Simulation summary

| compound | symmetry | case | theory | remark | result |
|---|---|---|---|---|---|
| corundum (Al₂O₃) | - | F_{O}-F_{O}, charge +1, spin 1/2, about C2 symmetry, nucleus: O with 4 Al at 1.85 to 2.00 Å, 3.64 Å from the atom with the most spin | PBEsol on HSE06 geometries | this charge is never the stable one | isotropic ¹⁷O hyperfine coupling a -17.5 MHz; axial ¹⁷O hyperfine coupling b (A∥ = a + 2b) -1.23 MHz; quadrupole coupling eQVzz/h of ¹⁷O 2.47 MHz; net spin on the atom (in its Voronoi cell) 0.014 electrons |
| monoclinic HfO₂ | P2₁/c | Lu_{Hf}-Zr_{Hf}, charge +1, spin 1, about C1 symmetry, nucleus: O with 2 Hf at 2.12 to 2.13 Å, 1 Zr at 2.17 Å and 1 O at 2.34 Å, 5.04 Å from the atom with the most spin | DFT-HSE06 | - | isotropic ¹⁷O hyperfine coupling a -27.3 MHz; axial ¹⁷O hyperfine coupling b (A∥ = a + 2b) -36.8 MHz; quadrupole coupling eQVzz/h of ¹⁷O -7.69 MHz; field-gradient asymmetry η 0.23; net spin on the atom (in its Voronoi cell) 0.462 electrons; net s spin on the atom (in its PAW sphere) 0.010 electrons |
| α-quartz GeO2 | P3121 | Hf on Ge's site next to a vacancy of O, charge +1, spin 1/2, about C1 symmetry, nucleus: O with 2 Ge at 1.74 to 1.77 Å, 1.77 Å from the atom with the most spin | r²SCAN on HSE06 geometries | this charge is never the stable one; in a test radical the isotropic part was over 25% off the all-electron value | isotropic ¹⁷O hyperfine coupling a -85.5 MHz; axial ¹⁷O hyperfine coupling b (A∥ = a + 2b) -12.6 MHz |
| monoclinic ZrO₂ | P2₁/c | Al_{Zr}-V_{O}, charge +2, spin 1/2, on the O site with 3 Zr at a mean 2.09 Å, about C1 symmetry, nucleus: O with 1 Al at 1.86 Å and 1 Zr at 2.15 Å, with the most spin | DFT-HSE06 | - | isotropic ¹⁷O hyperfine coupling a -52.3 MHz; axial ¹⁷O hyperfine coupling b (A∥ = a + 2b) -125 MHz; quadrupole coupling eQVzz/h of ¹⁷O -12.7 MHz; field-gradient asymmetry η 0.22; net spin on the atom (in its Voronoi cell) 0.818 electrons; net s spin on the atom (in its PAW sphere) 0.013 electrons |